{"compound": "glassy InGaZnO4", "system": "O atom (bonded to 2 In and 1 Ga; 2.99 Å from the defect) at interstitial H (charge -1; as H on metal; nearest metals Zn at 1.7 Å, In at 1.9 Å, Zn at 2.7 Å, In at 2.9 Å and Ga at 3.3 Å)", "method": "LAK on r2SCAN geometries", "remark": "such values missed their lab check; a learned potential made the glass; usually not the lowest form at this charge; includes a lasting rearrangement of the glass", "¹⁷O QCC (C_Q) [MHz]": 5.50}